formula & system & functional & remark & energy cost of splitting off one atom as an isolated adatom [eV] \\
\hline
Pd_4 on Si(111):CH$_3$, one CH$_3$ per outermost Si atom & lowest form found, unreacted with the surface & DFT (PBEsol) & the same calculation in r2SCAN+rVV10 missed its lab check; may include a change of the surface itself; an atom lies within the surface; the lowest form lies wholly beneath the top layer; includes a change of depth between the clusters; rests on an intact structure that is metastable against reacting with the surface; the flat form isn't level & 6.34 \\